Computed values

[rev-vdW-DF2] single Pd-for-Co substitution 3.0 Å under the mixed Co–Si termination of CoSi(100) (remark: this method missed its lab check on pure metals; the clean slab may be magnetic): reaction energy for substituting Pd for Co, consuming solid Pd and forming ferromagnetic solid Co = 0.59 eV
[optB86b-vdW on r2SCAN geometries] MoC [P-6m2], Os migration by the vacancy mechanism, on Mo's site, paired with a vacancy of Mo (remark: not checked against measurements): binding energy of the solute–vacancy pair (positive values mean binding) = 0.29 eV
[PBEsol on r2SCAN geometries] HfN [Fm-3m], vacancy-mediated Pd diffusion, substitutional on the Hf site, paired with V_Hf (remark: not checked against measurements; activation energies built on it missed their lab check): barrier to long-range 3D migration = 3.13 eV, peak energy of the highest impurity–vacancy exchange step, measured from the most strongly bound impurity–vacancy pair = 0.33 eV
[HSE] dangling bond on a Ge atom bonded to three O, with Cl added, near the interface of GeO2 on Ge(001), 3.6 Å from interface 2 on the amorphous GeO2 side (remark: one site in one model; shallow levels aren't counted; a lower structure may be missing): charge state stable for all Fermi levels in the Ge band gap = 0.00 e
[PBEsol on HSE06 geometries] bixbyite In2O3, Mo-F pair (Mo_In–F_i), charge +1, spin 1/2, on the In site with 6 O at a mean 2.19 Å, about C1 symmetry, nucleus: F with 1 Mo at 2.07 Å, 2 In at 2.21 to 2.37 Å and 2 O at 2.30 to 2.36 Å, part of the defect, 2.07 Å from the atom with the most spin: N↑ − N↓ in the atom's Voronoi cell = 0.020 electrons
[GGA-PBEsol] single Hf atom adsorbed at a close-packed step of Ir(100) (remark: the same calculation in r2SCAN+rVV10 missed its lab check on barriers): terrace hopping barrier, upper terrace = 1.214 eV, migration barrier along the step bottom, by hopping = 0.732 eV, step-down diffusion barrier via the hopping mechanism, relative to the upper-edge site = 1.969 eV, ΔE_ES for the hopping mechanism, E_TS(descent) − E_TS(terrace) = 0.912 eV, step-descent barrier by exchange, from the upper step edge = 1.657 eV, Ehrlich-Schwoebel (ES) barrier, exchange mechanism, as descent saddle minus terrace saddle = 0.601 eV
[LAK + Landauer transport] Ag on the Si site at the (011) twin boundary in MnP-type NiSi, solute coverage 1.51 atoms/nm² (remark: the same calculation in r2SCAN missed its lab check on pure metals' clean boundaries; the solute hardly binds there; the solute's site lies off the boundary plane; may not be converged): Δγ_GB (specific resistance change from the clean GB) = 0.57 fΩ m², specific resistance = 2.45 fΩ m², mean electron reflectance = 57.8 %, G/A (Landauer) = 0.2358 ×10¹⁵ S/m²
[r2SCAN+rVV10] La,Gd-codoped m-Hf0.5Zr0.5O2 (P21/c), 3.12% La and 3.12% Gd per cation site, compensating V_O on 1.56% of O sites, relaxed lattice parameters and positions (zero stress), one Hf15Zr15LaGdO63 SQS, no configurational averaging: mean bond length around Hf = 2.125 angstrom
[optB86b-vdW] bilayer of GaSe-type GaInSe2 (Se-In-Ga-Se from the bottom) on SnSe2 in AbC AbbA stacking, site letters run upward, cations lowercase and anions uppercase, layers constrained to equal in-plane lattice constants (remark: not checked against measurements): computed band-gap energy = 0.6 eV
[RPBE on r2SCAN geometries] substitutional germanium on an tungsten site in a-W2C, averaged over sites (remark: not checked against measurements; a learned potential made the glass; some hops differ from the host atom's; only 2 sites gave a value; sites were chosen for an easy hop of the host's atom): binding energy to a neighboring W vacancy (positive = attractive) = -0.62 eV, activation energy of the vacancy hop relative to that of W itself (difference in barriers minus vacancy binding) = 0.03 eV
[r²SCAN] amorphous In-Zn oxide (In:Zn = 1:3), In atom (with a share of the trapped electrons; neighbours O at 2.16, 2.23, 2.25, 2.37 and 2.56 Å; nearest metal Zn at 2.91 Å; 3.02 Å from the defect) at interstitial H (charge -1; as a hydroxyl; nearest metals In at 2.4 Å, In at 2.5 Å, Zn at 2.6 Å, Zn at 2.8 Å and In at 3.0 Å) (remark: such values missed their lab check, which had only other elements; a learned potential made the glass; it may ionize in a larger cell; metals trap two of the electrons, and in HSE06 such forms are almost never as stable as charge +1): C_Q(¹¹⁵In) = 121 MHz, EFG tensor asymmetry = 0.37
[transition-state theory on RPBE with r2SCAN+rVV10's prefactor] a single Al adatom at a close-packed step of W(110) (remark: the same calculation in r2SCAN+rVV10 missed its lab check on barriers): hop frequency per pathway on the terrace at 25 °C = 3400 s⁻¹, hop frequency per pathway on the terrace at 100 °C = 240000 s⁻¹, hop frequency per pathway on the terrace at 250 °C = 3e+07 s⁻¹, hop frequency per pathway on the terrace at 400 °C = 4.3e+08 s⁻¹
[r²SCAN] B3 AlAs, Be-O pair (Be_Al–O_As), charge 0, C3v symmetry, local vibrational mode: the 6th highest of 7, in a phonon gap (remark: its lab check passed, but had no case like this): mode frequency (harmonic) = 270 cm-1, harmonic vibrational frequency with ¹⁸O substituted for ¹⁶O at the defect O atom = 261 cm-1
[r²SCAN] Ru [P63/mmc], ordered alloy with Ir substituting for 1 of 16 Ru atoms, charge-neutral Ru15Ir cell with P-6m2 symmetry, under [0001] uniaxial tensile stress, remaining stresses zero: [2-1-10] lateral strain at a longitudinal tensile strain of 11% = -1.9 %, [2-1-10] lateral strain at a longitudinal tensile strain of 12.5% = -2.1 %, [2-1-10] lateral strain at a longitudinal tensile strain of 15% = -2.6 %
[DD-r2SCAN] diamond cubic Si [Fd-3m], Te-vacancy complex (Te_Si–v_Si), lowest formation energy configuration for each q: ΔV_rel (q = +1, E_F = E_V) = -3.4 Å^3, relaxation volume for q = +1, E_F at the CBM = -6.2 Å^3, minimum dE_f/dε over defect orientations for biaxial tensile strain in the (001) plane, q = +1, E_F at the VBM = -28 meV/%, (dE_f/dε_∥)_max over orientations, (001) biaxial strain, tension positive, q = +1, E_F = E_VBM = 137 meV/%, strain derivative of the defect formation energy for uniaxial stress along [110] (tensile strain positive), charge state +1, E_F at the VBM, minimum over defect orientations = -28 meV/%, max. dE_f/dε over orientations (uniaxial stress ∥ [110], tensile ε > 0, q = +1, E_F = E_VBM) = 157 meV/%
[B2GP-PLYP-D3(BJ)//ωB97X-D3(BJ)] gaseous V(NtBu)F3, name: (tert-butylimido)trifluorovanadium (remark: not checked against measurements; the double hybrid and the other functionals disagree; spin-contaminated): IE_v = 12.03 eV
[HSE] w-AlN, Ca-Hf pair (Ca_Al–Hf_Al), q = -1, S = 1/2, approximately C1 symmetry: net spin magnetization summed over all Al sites = 0.32 electrons, net spin magnetization summed over all Ca sites = 0.05 electrons, net spin magnetization summed over all Hf sites = 0.31 electrons, net spin magnetization summed over all N sites = 0.32 electrons
[r²SCAN] amorphous In-Ga oxide (In:Ga = 2:1), In atom (bonded to 6 O at 2.08 to 2.42 Å), defect-free, quenched sample 8 (remark: such values missed their lab check, which had only other elements; a learned potential made the glass): C_Q(¹¹⁵In) = 295 MHz, EFG tensor asymmetry = 0.38
[r2SCAN+rVV10] Pt(111), with a quarter layer of O in fcc hollows (2×2), etch step HCl(g) → Cl (on 1 Pt) + H (on 1 O) (HCl splitting its H-Cl bond, starting over Pt and O), 1.07 nm² surface cell (remark: its electronic state is in doubt): r(Cl-H) at the TS, bond broken = 1.42 angstrom, lower limit of the imaginary vibrational frequency at the transition state = 481 cm-1
[r²SCAN] amorphous 2:1:1 indium-gallium-zinc oxide, O atom (bonded to 4 In at 2.14 to 2.38 Å), pristine structure from quench run 8 (remark: such values missed their lab check; a learned potential made the glass): ¹⁷O quadrupole coupling constant (C_Q) = 2.85 MHz, EFG tensor asymmetry = 0.74
[harmonic transition-state theory on optB88-vdW//rev-vdW-DF2] cleavage of adsorbed SiH3Cl to adsorbed SiH2Cl plus adsorbed H on Ru/Si-terminated CsCl-type RuSi(110) precovered to 2.1 tmm per nm², 0.97 nm² cell, tmm: trimethylenemethane (remark: the same calculation in rev-vdW-DF2 missed its lab check on clean surfaces' barriers; it may split as it lands): log10 of the forward rate constant in s⁻¹ at 200 °C = 10.8, log10 of the forward rate constant in s⁻¹ at 300 °C = 11.3, log10 of the forward rate constant in s⁻¹ at 400 °C = 11.6
[HSE] S-substituted two-Si-backed N dangling bond in the interface region of Si3N4 on polar GaN surfaces, 5.4 Å deep in a-Si3N4 on Ga-face GaN (0001), interface 1 (remark: one site in one model; this method missed its lab check): Fermi contact coupling of 33S at the atom carrying the most spin, charge state +1 = 33.0 MHz
[PBEsol ΔSCF on r2SCAN geometries] α-Al2O3, Ir at an interstitial site (Ir_i), charge +3, atom: O with 3 Al at 1.85 to 2.10 Å and 1 Ir at 1.98 Å, 2.0 Å from the defect (remark: such values missed their lab check; metastable, as the same atoms form a lower defect): O 1s core-level shift relative to the perfect crystal = 1.46 eV
[rev-vdW-DF2//r2SCAN+rVV10] hydroxylated monoclinic ZrO2(001), with 7.5 bridging OH per nm², reaction O-H* + Ta(NMe2)5 → O-Ta(NMe2)4* + HNMe2 (first ligand exchange), 1.07 nm² cell (remark: not checked against measurements): E_ads of the unreacted molecule (negative = bound) = -0.91 eV, E_rxn (separated products vs. separated reactants) = -0.54 eV, E_rxn at the most stable site found (separated products vs. separated reactants) = -1.24 eV, energy of reaction from isolated reactants to adsorbed products, before any product desorbs = -1.39 eV, energy required to desorb the gaseous product = 0.85 eV